Computed values

- a-Ga-Zn-O (cation ratio Ga:Zn = 1:2), O atom (bonded to 4 Zn; 3.53 Å from the defect) at interstitial H (charge -1; as H on metal; nearest metals Zn at 1.7 Å, Zn at 1.8 Å, Zn at 1.9 Å, Zn at 2.6 Å and Zn at 3.3 Å): DFT (r2SCAN) (remark: not checked against measurements; a learned potential made the glass; usually not the lowest form at this charge; without the cell's charged background, about 0.2 eV higher per unit of positive charge; with the core hole its sign may differ) initial-state O 1s binding-energy shift (relative to its element's mean in the defect-free film) -0.48 eV, initial-state O 1s binding-energy shift (relative to the same atom without the defect) -0.05 eV
- a-In-Ga-O (cation ratio In:Ga = 3:1), O atom (bonded to 2 In and 1 Ga; 3.26 Å from the defect) at interstitial H (charge +1; as a hydroxyl; nearest metals In at 2.5 Å, In at 2.7 Å, In at 2.9 Å, In at 3.2 Å and In at 3.3 Å): DFT (r2SCAN) (remark: not checked against measurements; a learned potential made the glass; without the cell's charged background, about 0.2 eV higher per unit of positive charge; with the core hole its sign may differ) initial-state O 1s binding-energy shift (relative to its element's mean in the defect-free film) 0.11 eV, initial-state O 1s binding-energy shift (relative to the same atom without the defect) 0.01 eV
- a-In-Ga-O (cation ratio In:Ga = 1:2), O atom (bonded to 2 In and 1 Ga; 3.13 Å from the defect) at an O vacancy (charge 0; the missing O was bonded to 3 In and 1 Ga; nearest metals Ga at 1.8 Å, In at 2.0 Å, In at 2.0 Å, In at 2.8 Å and In at 3.6 Å): DFT (r2SCAN) (remark: not checked against measurements; a learned potential made the glass; with the core hole its sign may differ) initial-state O 1s binding-energy shift (relative to its element's mean in the defect-free film) -0.11 eV, initial-state O 1s binding-energy shift (relative to the same atom without the defect) 0.02 eV
- a-Ga-Zn-O (cation ratio Ga:Zn = 5:1), O atom (bonded to 3 Ga; 3.71 Å from the defect) at interstitial H (charge -1; as H on metal; nearest metals Ga at 1.6 Å, Ga at 2.3 Å, Ga at 2.8 Å, Ga at 2.9 Å and Zn at 3.0 Å): DFT (r2SCAN) (remark: not checked against measurements; a learned potential made the glass; usually not the lowest form at this charge; without the cell's charged background, about 0.2 eV higher per unit of positive charge; with the core hole its sign may differ) initial-state O 1s binding-energy shift (relative to its element's mean in the defect-free film) -0.08 eV, initial-state O 1s binding-energy shift (relative to the same atom without the defect) -0.63 eV
- a-In-Zn-O (cation ratio In:Zn = 5:1), O atom (of a hydroxyl; neighbours Zn at 2.04 Å (which has 5 O), In at 2.23 Å (5 O), In at 2.36 Å (6 O); H at 0.992 Å; 0.99 Å from the defect) at interstitial H (charge +1; as a hydroxyl; nearest metals Zn at 2.4 Å, In at 2.6 Å, Zn at 2.7 Å, In at 2.7 Å and In at 2.8 Å): DFT (r2SCAN) (remark: not checked against measurements; a learned potential made the glass; without the cell's charged background, about 0.2 eV higher per unit of positive charge; with the core hole its sign may differ) initial-state O 1s binding-energy shift (relative to its element's mean in the defect-free film) 0.86 eV, initial-state O 1s binding-energy shift (relative to the same atom without the defect) 1.58 eV
- Ga2O3 in the amorphous state, O atom (bonded to 3 Ga; 3.54 Å from the defect) at an O vacancy (charge 0; the missing O was bonded to 3 Ga; nearest metals Ga at 1.6 Å, Ga at 1.7 Å, Ga at 1.8 Å, Ga at 3.2 Å and Ga at 3.4 Å): DFT (r2SCAN) (remark: not checked against measurements; a learned potential made the glass; with the core hole its sign may differ) initial-state O 1s binding-energy shift (relative to its element's mean in the defect-free film) 0.20 eV, initial-state O 1s binding-energy shift (relative to the same atom without the defect) -0.21 eV
- In2O3 in the amorphous state, O atom (bonded to 4 In; 2.76 Å from the defect) at an O vacancy (charge +2; the missing O was bonded to 4 In; nearest metals In at 2.4 Å, In at 2.4 Å, In at 2.4 Å, In at 2.5 Å and In at 3.1 Å): DFT (r2SCAN) (remark: not checked against measurements; a learned potential made the glass; without the cell's charged background, about 0.2 eV higher per unit of positive charge; with the core hole its sign may differ) initial-state O 1s binding-energy shift (relative to its element's mean in the defect-free film) -0.41 eV, initial-state O 1s binding-energy shift (relative to the same atom without the defect) 0.27 eV
- a-In–Ga–Zn–O with cation ratio In:Ga:Zn = 1:4:1, O atom (bonded to 2 Ga and 1 Zn; 3.85 Å from the defect) at interstitial H (charge -1; as a hydroxyl; nearest metals Ga at 2.5 Å, Zn at 2.7 Å, In at 2.7 Å, Ga at 3.0 Å and In at 3.0 Å): DFT (r2SCAN) (remark: not checked against measurements; a learned potential made the glass; it may ionize in a larger cell; metals trap two of the electrons, and in HSE06 such forms are almost never as stable as charge +1; includes a lasting rearrangement of the glass; without the cell's charged background, about 0.2 eV higher per unit of positive charge; with the core hole its sign may differ) initial-state O 1s binding-energy shift (relative to its element's mean in the defect-free film) -0.30 eV, initial-state O 1s binding-energy shift (relative to the same atom without the defect) 0.01 eV
- a-In-Ga-O (cation ratio In:Ga = 2:1), O atom (bonded to 2 In and 2 Ga; 3.22 Å from the defect) at an O vacancy (charge 0; the missing O was bonded to 2 In and 2 Ga; nearest metals Ga at 1.6 Å, In at 2.1 Å, Ga at 2.2 Å, In at 2.4 Å and Ga at 3.4 Å): DFT (r2SCAN) (remark: not checked against measurements; a learned potential made the glass; the structure isn't a minimum in HSE06; with the core hole its sign may differ) initial-state O 1s binding-energy shift (relative to its element's mean in the defect-free film) 0.11 eV, initial-state O 1s binding-energy shift (relative to the same atom without the defect) -0.03 eV
- amorphous Ga-Zn oxide (Ga:Zn = 1:5), O atom (bonded to 1 Ga and 3 Zn; 2.79 Å from the defect) at an O vacancy (charge +2; the missing O was bonded to 2 Ga and 1 Zn; nearest metals Zn at 2.3 Å, Ga at 2.9 Å, Ga at 2.9 Å, Zn at 3.0 Å and Zn at 3.2 Å): DFT (r2SCAN) (remark: not checked against measurements; a learned potential made the glass; includes a lasting rearrangement of the glass; without the cell's charged background, about 0.2 eV higher per unit of positive charge; with the core hole its sign may differ) initial-state O 1s binding-energy shift (relative to its element's mean in the defect-free film) 0.78 eV, initial-state O 1s binding-energy shift (relative to the same atom without the defect) 0.35 eV
- a-In–Ga–Zn–O with cation ratio In:Ga:Zn = 3:2:1, O atom (neighbours In at 2.13 Å (which has 5 O), In at 2.29 Å (5 O), In at 2.32 Å (6 O), In at 2.33 Å (5 O); 2.4 Å from the defect) at an O vacancy (charge 0; the missing O was bonded to 3 In; nearest metals In at 1.9 Å, In at 1.9 Å, In at 2.5 Å, In at 3.0 Å and Ga at 3.4 Å): DFT (r2SCAN) (remark: not checked against measurements; a learned potential made the glass; with the core hole its sign may differ) initial-state O 1s binding-energy shift (relative to its element's mean in the defect-free film) 0.40 eV, initial-state O 1s binding-energy shift (relative to the same atom without the defect) 0.62 eV
- amorphous In-Zn oxide (In:Zn = 1:1), O atom (bonded to 2 In and 2 Zn; 2.85 Å from the defect) at an O vacancy holding one H (charge +1; as H on metal; the missing O was bonded to 1 In and 3 Zn; nearest metals Zn at 2.0 Å, In at 2.2 Å, Zn at 2.3 Å, In at 3.0 Å and Zn at 3.1 Å): DFT (r2SCAN) (remark: not checked against measurements; a learned potential made the glass; includes a lasting rearrangement of the glass; without the cell's charged background, about 0.2 eV higher per unit of positive charge; with the core hole its sign may differ) initial-state O 1s binding-energy shift (relative to its element's mean in the defect-free film) 0.01 eV, initial-state O 1s binding-energy shift (relative to the same atom without the defect) 0.22 eV